Compound  System  Theory  Remark  Result
SiCl₂ on the (0001) surface of ruthenium  -  detailed balance with unit sticking on optB88-vdW//rev-vdW-DF2  the same calculation in rev-vdW-DF2 missed its lab check on binding energies  log10 of the desorption rate constant in s⁻¹ (200 °C) -17.0; log10 of the desorption rate constant in s⁻¹ (300 °C) -11.1; log10 of the desorption rate constant in s⁻¹ (400 °C) -7.0
rock-salt MgO  B–H defect pair (B(Mg)–Hᵢ), charge +2, Cs symmetry, local vibrational mode: the 6th highest of 7  DFT-r2SCAN  its lab check passed, but had no case like this  harmonic wavenumber 760 cm-1; harmonic wavenumber (¹⁰B in place of ¹¹B at the defect's B) 782 cm-1
monoclinic Ga₂O₃  missing O atom (VO), O site surrounded by 4 Ga atoms averaging 2.01 Å away, m_tot(q = +2) = 0 μB, m_tot(q = +1) = 1 μB, q = +1 not in its ground-state configuration  HISS  one charge is never the lowest (negative U)  mass-weighted displacement ΔQ between the charge states (+2/+1) 3.06 amu^½ Å; largest displacement of an atom between the charge states (+2/+1) 0.19 Å
the gas-phase reaction SiH2Me2 → SiMe2 + H2  -  ωB97M(2)//PBE0-D3(BJ)  the same calculation in ωB97M-V missed its lab check  activation enthalpy at 298 K (one step) 282.0 kJ/mol